Computed values

Calculations on an O vacancy (charge +1; the missing O was bonded to 1 In, 1 Ga and 1 Zn; nearest metals In at 1.9 Å, Zn at 2.1 Å, Ga at 2.3 Å, In at 3.0 Å and In at 3.4 Å) in amorphous InGaZnO4 with DFT (r2SCAN) (remark: not checked against measurements; a learned potential made the glass; it may ionize in a larger cell; this form is never the stable one in HSE06) yield an In, Ga and H hyperfine-induced ESR width (SD of the full spectrum about its centre) of 352.9 mT, a standard deviation of the full EPR spectrum due to In, Ga and H hyperfine splittings excluding the largest-contributing nucleus of 25.6 mT and a spin delocalization (participation ratio, fraction of the ~170-atom cell) of 0.063.